DFT results

CoSr2SbO6 (Cmc2_1) / DFT-r2SCAN / calculated band-gap energy: 1.87 eV